Calculated properties

Task: estimate the Stillinger-Weber (force field) result for CdZn5S4Se2 (P3m1, #156).
Answer: bulk modulus 81 GPa

Q: What does PET-OMat-S (machine-learned potential) give for HfTiIr2 (Imma)?
A: The bulk modulus is 195 GPa.

Task: estimate the PBEsol result for K3La3S3TeSe2 (Cm, #8).
Answer: bulk modulus 35 GPa

Task: estimate the PET-OMAD-S (machine-learned potential) result for AgHg2AlSe4 (I-42m, #121).
Answer: bulk modulus 54 GPa